First-principles data

pristine Ru(0001), reaction Ru(chd)(CO)3 → C9H7O3Ru* + H* (by C-H scission; Ru(chd)(CO)3 = tricarbonyl(1,3-cyclohexadiene)ruthenium) at a full inhibitor layer of acetic acid (bound by AcOH → C2H3O2* + ½ H2; 7.6 per nm²), 1.57 nm² cell, gas at 10 Pa by transition-state theory on r2SCAN+rVV10 (remark: not checked against measurements; a surface atom is drawn up, over an unknown barrier; from a constrained structure, not a true saddle; the final products' energy is unknown; the inhibitors move aside, over an unknown barrier; with estimated vibrations) → base-10 logarithm of the per-site net rate in s⁻¹ at 150 °C, assuming no competing reactions -67.8, base-10 logarithm of the per-site net rate in s⁻¹ at 250 °C, assuming no competing reactions -55.6, base-10 logarithm of the per-site net rate in s⁻¹ at 350 °C, assuming no competing reactions -47.3
gas-phase dissociative electron attachment e⁻ + AlBr3(NHMe2) → AlBr3⁻ + HNMe2 by r2SCAN-D4//ωB97X-D3(BJ) (remark: not checked against measurements) → thermodynamic threshold (T = 0 K) 0.14 eV
elementary step *CH₃CH₂CH → *CH₃CH₂C + *H on the Ni/Si-terminated (010) facet of NiSi in the cell setting with b < a < c by rev-vdW-DF2 (remark: this method missed its lab check) → forward barrier Ea,fwd, referenced to the adsorbed reactant 0.84 eV
gaseous Co(SiCl3)(CO)2⁻, doublet, anion of: dicarbonyl(trichlorosilyl)cobalt by ωB97X-D3(BJ) → E_ZPE 0.582 eV
the gas-phase dissociative electron attachment e⁻ + ZrMeCl3 → ZrMeCl2⁻ + Cl by CCSD(T)//ωB97X-D3(BJ) (remark: not checked against measurements; a ground state's spin is unsure) → thermodynamic threshold (T = 0 K) 3.93 eV
dried amorphous SiO2, with strained, exposed Si and 1.4 free OH per nm², reaction AsH3 → AsH2* + H* (with the H going to the surface's O, opening one of the surface's Si-O bonds), 1.45 nm² cell, gas at 10 Pa by transition-state theory on ωB97M-V//r2SCAN+rVV10 (remark: r2SCAN+rVV10 missed its lab check on sticking probabilities; one patch of a glass that a learned potential made; the slab has a lower form) → base-10 logarithm of the per-site net rate in s⁻¹ at 150 °C, assuming no competing reactions -9.6, base-10 logarithm of the per-site net rate in s⁻¹ at 250 °C, assuming no competing reactions -7.5, base-10 logarithm of the per-site net rate in s⁻¹ at 350 °C, assuming no competing reactions -6.0, base-10 logarithm of the per-site net rate in s⁻¹ at 450 °C, assuming no competing reactions -5.0
rutile SnO₂ in P4₂/mnm, diffusion of tin-site titanium via tin vacancies, path: the lowest for long-range travel along one line, charge -4 by HSE (remark: not checked against measurements) → lowest principal value of the elastic dipole difference, saddle point minus orientation-averaged ground state (positive = expansive) -10.5 eV, intermediate principal value of the saddle-point elastic dipole tensor relative to the orientation-averaged ground state (positive = expansive) -2.5 eV, largest principal value of the saddle-point elastic dipole tensor relative to the orientationally averaged ground-state dipole tensor (positive for lattice expansion) 17.2 eV
amorphous InGaZnO4 (cooled at 270 K/ps), Ga atom (bonded to 5 O at 1.92 to 2.04 Å), defect-free, quenched sample 7 by r2SCAN with semicore states (remark: such values missed their lab check; a learned potential made the glass) → ⁷¹Ga quadrupole coupling C_Q (eQV_zz/h) 17.9 MHz